Computed values

| formula | case | functional | remark | result |
|---|---|---|---|---|
| bare (0001)-oriented β-Si₃N₄ surface | N atom (in C11H22HfN3; bonded to 2 C and Hf) of reacted HfCp(NMe2)3 (split into C11H22HfN3 (on N and Si) and H (on N)), surface concentration Γ = 0.67 nm⁻² | PBEsol ΔSCF on r²SCAN+rVV10 geometries | its lab check passed, but had no case like this; the surface is metastable, as it has a lower form; other products may be lower | core-level N 1s binding energy (from the vacuum level of the adsorbate-free surface, calibrated to one measured line) 404.11 eV; core-level N 1s binding-energy shift (relative to the substrate's own line) 1.30 eV |
| hydroxylated monoclinic HfO2(-111), with 2.3 terminal OH and 2.3 bridging OH per nm² | N atom (in C6H18N3Sn; bonded to 2 C and Sn) of the adsorbed product of the step O-H* + Sn(NMe2)4 → O-Sn(NMe2)3* + HNMe2, coverage 0.76 per nm² | PBEsol ΔSCF on r²SCAN+rVV10 geometries | its lab check passed, but had no case like this; the product may have lower forms | core-level N 1s binding energy (from the vacuum level of the adsorbate-free surface, calibrated to one measured line) 403.08 eV |
| α-quartz SiO₂(101̄0) with 7.6 vicinal silanols per nm² | N atom (in C5H16NSi, which has no bond to the surface; bonded to H, 2 C and Si; donating an H bond to O) of reacted SiMe3(NMe2) (turned into C5H16NSi (with H from the slab, with no bond to the surface)), surface concentration Γ = 0.76 nm⁻² | PBEsol ΔSCF on r²SCAN+rVV10 geometries | its lab check passed, but had no case like this; other products may be lower | core-level N 1s binding energy (from the vacuum level of the adsorbate-free surface, calibrated to one measured line) 406.32 eV |
| Si(100)-(2×1) with two F atoms per dimer, one at each end | N atom (in C9H17N2Zr; bonded to 2 C and Zr; one of 2 alike) of reacted ZrCp(NMe2)3 (split into C9H17FN2Zr (with F from the slab, on F) and C2H6N (on Si)), surface concentration Γ = 0.85 nm⁻² | PBEsol ΔSCF on r²SCAN+rVV10 geometries | its lab check passed, but had no case like this; other products may be lower | core-level N 1s binding energy (from the vacuum level of the adsorbate-free surface, calibrated to one measured line) 403.36 eV |